First-principles data

Q: What does r2SCAN give for a tetragonal NiCoSi4(110) slab (space group I41/amd) (3.8 Å slab)?
A: The near-Fermi-level density of states (DOS, window half-width ≈ 0.2 eV) is 0.444 states/eV per atom.

Task: estimate the PBEsol result for a slab model of the (11-20) surface of MoN (thickness ≈ 9 Å, Nb substituted for the outermost Mo).
Answer: near-Fermi-level density of states (DOS, window half-width ≈ 0.2 eV) 0.647 states/eV per atom